Q: What does r2SCAN give for an In atom (neighbours O at 2.08, 2.14, 2.18, 2.22, 2.31 and 2.37 Å; nearest metal In at 3.32 Å) in In₂O₃ with an amorphous structure (defect-free quenched configuration #1) (remark: not checked against measurements; a learned potential made the glass)?
A: The In 1s binding energy shift in the initial-state approximation, relative to the In mean in the pristine film is 0.00 eV.